Formula	Space group	Theory	Shear modulus [GPa]	Young's modulus [GPa]	Poisson ratio	Density [g/cm³]	Hydrostatic bulk modulus [GPa]	Universal anisotropy index
hexagonal As₃MgRh₆Si	P6̄m2	r²SCAN	66.5	179	0.35	9.11	198	0.16
monoclinic C₁₁H₁₈O₃S₂	C2	r2SCAN+rVV10	5.3	13.8	0.30	1.45	11.2	1.2
triclinic Pb₃FeF₉·H₂O	P1̄	r2SCAN+U	21.0	55.5	0.32	6.72	51.1	0.74
monoclinic Ba₃PdPt	C2/m	r²SCAN	9.8	25.4	0.30	6.11	21.2	0.66
Y2HfPt9	P4/mmm	r²SCAN	86.7	228	0.31	17.4	203	0.31
monoclinic GaRhY₄	C2/c	r²SCAN	21.5	56.8	0.32	5.54	52.4	2.4
Y2Cu4AlGe3	P-4m2	r²SCAN	57.5	147	0.28	6.77	111	0.44
cubic ordered Ba₀.₁₂₅Sr₀.₈₇₅TiO₃	Pm3̄m	r²SCAN	120	298	0.24	5.24	188	0.00